Calculated properties

| compound | case | method | remark | ν_anh(0→1) of the uncoupled mode [cm-1] | anharmonic wavenumber of the first overtone [cm-1] | anharmonic fundamental wavenumber with deuterium substituted for hydrogen [cm-1] | anharmonic isotopic frequency ratio ν_H/ν_D | relative anharmonic shift from the harmonic wavenumber [%] |
|---|---|---|---|---|---|---|---|---|
| gallium(III) phosphide | H_i–O_P complex, charge 0, C3v symmetry, local vibrational mode: the highest of 4, mainly a stretch of Ga-H | r2SCAN | the cell may be too small | 2063 | 4051 | 1483 | 1.392 | -3.2 |